An O atom (bonded to 2 Ga and 2 Zn; 2.85 Å from the defect) at an O vacancy holding one H (charge +1; as H on metal; the missing O was bonded to 1 Ga and 3 Zn; nearest metals Ga at 1.7 Å, Zn at 2.1 Å, Zn at 2.1 Å, Zn at 2.3 Å and Ga at 3.0 Å) in amorphous In-Ga-Zn oxide (In:Ga:Zn = 1:3:2) was studied in LAK on r2SCAN geometries (remark: such values missed their lab check; a learned potential made the glass; the sign means little, as η is near 1), where its quadrupole coupling C_Q of ¹⁷O equals 2.47 MHz. Within detailed balance with unit sticking on optB88-vdW//rev-vdW-DF2, cyclo[CH2CH2CH2CHCH] adsorbed on Si-terminated MnP-type RhSi(011) (axes b < a < c) (remark: the same calculation in rev-vdW-DF2 missed its lab check on binding energies) is found to have a log10 of the desorption rate constant in s⁻¹ (200 °C) of 6.5, a log10 of the desorption rate constant in s⁻¹ (300 °C) of 8.5 and a log10 of the desorption rate constant in s⁻¹ (400 °C) of 9.9. A H interstitial defect in monoclinic ZrO$_{2}$ (P2$_{1}$/c, monoclinic) (in its lowest form at each charge) was studied in DFT (r2SCAN) (remark: not checked against measurements), where its relaxation volume (charge -1, Fermi level at the valence band top) equals 4.7 Å³, its relaxation volume (charge -1, Fermi level at the conduction band bottom) equals 4.5 Å³, its slope of the formation energy with tensile biaxial strain in the (001) plane (charge -1, Fermi level at the valence band top) equals -82 meV/% and its slope of the formation energy with tensile strain under uniaxial stress along [100] (charge -1, Fermi level at the valence band top) equals -87 meV/%. Within RPBE//r2SCAN+rVV10, the removal of one surface atom as SiF4(g) on initially bare Si0.5Ge0.5(100), with buckled dimers (p(2×2)), after adsorbing 6.5 F per nm² (1.23 nm² cell) (remark: not checked against measurements; a rebuilt layer, which a real surface needn't reach; an upper bound; one random arrangement of the alloy) is found to have a removal energy (at the easiest site found, with any ligands taken from the surface) of 0.90 eV. Within r2SCAN with semicore states, an O atom (bonded to 2 In and 2 Zn at 1.96 to 2.20 Å) in a-InZnO (In:Zn = 2:1) (defect-free, quenched sample 1) (remark: such values missed their lab check; a learned potential made the glass) is found to have a quadrupole coupling C_Q of ¹⁷O of -0.80 MHz. The reaction [C4H9S]* + Hf(NMe2)4 → NMe2* + [C4H9S]Hf(NMe2)3 (Hf(NMe2)4 = tetrakis(dimethylamido)hafnium) at a full inhibitor layer of butanethiol (bound by BuSH + OH* → C4H9S* + H2O; 3.1 per nm²) on amorphous Ta$_{2}$O$_{5}$ with 4.7 OH/nm² (1.27 nm² cell) was studied in ωB97M-V//r2SCAN+rVV10 (remark: not checked against measurements; one patch of a glass that a learned potential made; the slab has a lower form), where its reaction energy (from the separated reactants to the separated products) equals -0.07 eV. Al(N(CH$_{3}$)$_{2}$)(CH$_{3}$)$_{2}$ adsorbed on Al-terminated Al$_{3}$Ta(110) was studied in detailed balance with unit sticking on rev-vdW-DF2 (remark: this method missed its lab check on binding energies; some starts fell apart, so it may be short-lived), where its log10 of the desorption rate constant in s⁻¹ (200 °C) equals -0.3, its log10 of the desorption rate constant in s⁻¹ (300 °C) equals 3.1 and its log10 of the desorption rate constant in s⁻¹ (400 °C) equals 5.5. Within DFT (PBEsol), the ledge along [001] on the (110)-oriented surface of Mo (Im-3m, cubic) (unreconstructed, one layer high) (remark: the same calculation in r2SCAN+rVV10 missed its lab check) is found to have a ratio of step energies (this one's per length to that of the step along [1-11]) of 1.29 and a step formation energy per length (extrapolated to an isolated step from terraces 4.4 to 13.3 Å wide) of 219.3 meV/Å. Within optB88-vdW//rev-vdW-DF2, CH$_{3}$NHCCH$_{2}$* → CH$_{2}$CNHCH$_{2}$* + H* on Co(0001) (remark: the same calculation in rev-vdW-DF2 missed its lab check) is found to have an activation barrier from the adsorbed reactant of 0.95 eV. the wet-etch step in which aqueous H$_{2}$F$_{3}$⁻ breaks the Si-O bond of the SiO$_{2}$ cluster model SiF$_{3}$-OSiH$_{3}$ (3 further explicit waters, etchant at 1 mol/L, associative path) was studied in ωB97M-V/SMD//B3LYP-D4 (remark: this method missed its lab check), where its Gibbs energy of the reactant complex relative to the separated reactants (25 °C) equals 19.2 kJ/mol, its Gibbs energy of the first transition state relative to the separated reactants (Si-F forms, 25 °C) equals 21.8 kJ/mol, its Gibbs energy of the first intermediate relative to the separated reactants (adduct, 25 °C) equals -23.5 kJ/mol, its Gibbs energy of the second transition state relative to the separated reactants (Si-F forms and 3 H transfers, 25 °C) equals 1.1 kJ/mol, its Gibbs energy of the second intermediate relative to the separated reactants (adduct, 25 °C) equals -35.0 kJ/mol and its Gibbs energy of the third intermediate relative to the separated reactants (adduct, 25 °C) equals -35.6 kJ/mol. Y substituting for Re at the I2 intrinsic stacking fault on (0001) in Re (P6$_{3}$/mmc, hexagonal) was studied in DFT (r2SCAN) (remark: not checked against measurements), where its segregation energy (on the site nearest the fault plane, negative if bound) equals -0.945 eV. Within DFT (r2SCAN), interstitial O at the Σ7 (321)[-111] symmetric tilt grain boundary in bcc W (one O atom per 0.38 nm² of boundary, pulled along its normal at 0 K with the lateral lattice held, 60-site bicrystal 5.5 Å across at its narrowest with boundaries 13 Å apart) is found to have a mean lateral stress (at the highest normal stress, tension positive) of 14.7 GPa and a shear stress on the boundary plane (at the highest normal stress) of 0.0 GPa. Interstitial H at the perfect basal screw dislocation in AlN (P63mc) (Burgers vector 1/3⟨11-20⟩, line along ⟨11-20⟩, core structure: shuffle set, in the middle of a six-membered ring, one defect per 12.4 Å of line) was studied in HSE06 on r2SCAN geometries (remark: the same calculation in r2SCAN missed its lab check in Si), where its binding energy to the dislocation (positive if they attract, Fermi level 0.27 eV above the valence band) equals 1.20 eV and its binding energy to the dislocation (positive if they attract, Fermi level 5.28 eV above the valence band) equals 0.29 eV. Within a collision-limit estimate on ωB97M(2)//PBE0-D3(BJ), the gas-phase reaction Zr(NMe2)3(dmp) → Zr(NMe2)3 + dmp (dmp: 3-dimethylaminopropyl) (remark: not checked against measurements) is found to have a log10 of an upper bound on the high-pressure rate constant in s⁻¹ (200 °C) of -16.5, a log10 of an upper bound on the high-pressure rate constant in s⁻¹ (300 °C) of -9.8 and a log10 of an upper bound on the high-pressure rate constant in s⁻¹ (400 °C) of -5.2. Within r2SCAN-D4//PBE0-D3(BJ), the gas-phase reaction Cu(hfac)2(SMe2) → Cu(hfac)2 + Me2S (hfac: hexafluoroacetylacetonato) (remark: this method missed its lab check) is found to have a bond dissociation enthalpy at 298 K of 54.5 kJ/mol. Within DFT (r2SCAN), an O atom (bonded to 1 In and 3 Zn; 2.78 Å from the defect) at an O vacancy (charge +2; the missing O was bonded to 1 In and 3 Zn; nearest metals Zn at 1.9 Å, Zn at 2.1 Å, In at 2.2 Å, Zn at 2.5 Å and Zn at 3.6 Å) in amorphous In-Ga-Zn oxide (In:Ga:Zn = 1:1:4) (remark: not checked against measurements; a learned potential made the glass; without the cell's charged background, about 0.2 eV higher per unit of positive charge; with the core hole its sign may differ) is found to have an initial-state O 1s binding-energy shift (relative to its element's mean in the defect-free film) of 0.55 eV and an initial-state O 1s binding-energy shift (relative to the same atom without the defect) of 0.50 eV.